Calculations on Al at the symmetric Σ9 (114)[1-10] tilt GB in Ir (fcc) (substitutional at Ir site, 0.8 solute atoms/nm²) with r2SCAN (remark: a lower structure may exist) yield a shortest aluminum-iridium distance of 2.54 Å, a q_Bader(Al solute) of 2.26 e and a change in grain boundary normal expansion with respect to the clean boundary of -0.02 Å.